wurtzite GaN [P63mc], Cd on Ga's site next to interstitial Ga, charge +1, spin 1/2, about Cs symmetry, nucleus: N with 3 Ga at 1.90 to 1.92 Å and 1 Cd at 2.21 Å, 2.73 Å from the atom with the most spin, mean of 2 alike; HSE (remark: this charge is never the stable one); a_iso(¹⁴N): 40.9 MHz; axial part b of the ¹⁴N hyperfine interaction (A∥ = a_iso + 2b): 5.16 MHz; CQ(¹⁴N): -0.78 MHz; ηQ: 0.40; local spin population from Voronoi analysis: 0.105 electrons; l = 0 projected spin population in the atom's PAW sphere: 0.014 electrons
AlN, (Sc_{Al}–Ca_{Al}) defect complex, charge 0, spin 1/2, about C1 symmetry, nucleus: N with 3 Al at 1.90 to 1.93 Å and 1 Ca at 2.23 Å, with the most spin; r²SCAN on HSE06 geometries (remark: in a test radical the isotropic part was over 25% off the all-electron value); a_iso(¹⁴N): 41.9 MHz; axial part b of the ¹⁴N hyperfine interaction (A∥ = a_iso + 2b): 33.4 MHz
BN [F-43m], S on N's site next to a vacancy of N, charge +1, spin 1/2, about Cs symmetry, nucleus: N with 4 B at 1.54 to 1.56 Å, 3.15 Å from the atom with the most spin, mean of 2 alike; r²SCAN on HSE06 geometries (remark: a lower, rearranged state exists; in a test radical the isotropic part was over 25% off the all-electron value); a_iso(¹⁴N): 11.0 MHz; axial part b of the ¹⁴N hyperfine interaction (A∥ = a_iso + 2b): 1.27 MHz